DFT results

formula, space group, case, method, static dielectric constant εs (AMSET input), effective polar phonon energy [meV]
tetragonal Tl4CaTe3, #140, "temperature: 300, bands: hse06, carriers: holes, doping: 19", phonons at Γ and the response to a field (r2SCAN+rVV10), 47.7, 13